First-principles data

Task: estimate the HSE06 on r2SCAN geometries result for an O atom (bonded to 1 Ga and 2 Zn at 1.84 to 2.09 Å) in a-InGaZnO4 (low density, 5.24 g/cc) (sample 1, generated by quenching, no defect introduced) (remark: such values missed their lab check; a learned potential made the glass).
Answer: nuclear quadrupole coupling constant C_Q of ¹⁷O 4.00 MHz